monoclinic Mg7In2Ga2 (space group C2/m), (100)-oriented surface, film 10.3 angstroms in thickness by WC → electron work function 3.35 eV
monoclinic Ir2Sn3 (space group C2/c), (110)-oriented surface, film 10.3 angstroms in thickness by TM → electron work function 4.45 eV
PdPtGe (space group P4/nmm), (100) surface, 9.6 Å film by DFT (PBEsol) → electron work function 4.91 eV
trigonal CrTiHfN3 (space group P3m1), (11-20)-oriented surface, film 6.1 angstroms in thickness by r2SCAN meta-GGA (remark: not the ground state) → electron work function 3.51 eV
rhombohedral Sc4Co2Au (space group R-3m), (0001)-oriented surface, film 7.1 angstroms in thickness by r2SCAN+rVV10 → electron work function 2.78 eV
hexagonal MgYZn (space group P-62m), (10-10)-oriented surface, film 6.4 angstroms in thickness by DFT (PBEsol) → electron work function 3.15 eV
hexagonal TaWGe (space group P-62m), (10-10)-oriented surface, film 6.1 angstroms in thickness by r2SCAN+SOC → electron work function 4.70 eV
tetragonal MgPdGa (space group I4mm), (100)-oriented surface, film 4.9 angstroms in thickness by rMS-RPBEl → electron work function 3.91 eV
tetragonal Pt5Al (space group P4/mmm), (110)-oriented surface, film 7.9 angstroms in thickness by HSE06 hybrid DFT → electron work function 5.32 eV
hexagonal Y3Pt2AuZn3 (space group P-62m), (10-10)-oriented surface, film 12.6 angstroms in thickness by HSE06 hybrid DFT → electron work function 3.35 eV
orthorhombic Mg2Pd5Al (space group Pbam), (100)-oriented surface, film 5.4 angstroms in thickness by r2SCAN+SOC → electron work function 3.97 eV
tetragonal Sc5Ag4Zn (space group P4/mmm), (101)-oriented surface, film 9.9 angstroms in thickness by SOGGA → electron work function 3.52 eV